DFT results

[r2SCAN+rVV10] vacuum-separated HfO2 (001) slab containing 12 cation planes and constructed from the non-centrosymmetric orthorhombic structure (space group Pca2_1), without surface passivation, polar axis along [001], surfaces designated by the film's polarization as cut (remark: not checked against measurements; the film left that phase as it relaxed, and what it became depends on the search; the phase may yet survive in DFT; a lower form may have been missed): excess stress per face along the cell's 5.01 Å edge (positive if tensile) = -2.93 N/m, excess stress per face perpendicular to the cell's 5.01 Å edge (positive if tensile) = 7.07 N/m, magnitude of the shear excess stress per face along the cell's 5.01 Å edge = 5.06 N/m